[Ba(NH3)(H2O)8]²⁺(aq), capped square antiprismatic, singlet / ωB97M-V/SMD//B3LYP-D4 with no outer waters / Wiberg bond order between Ba and coordinated water 0.04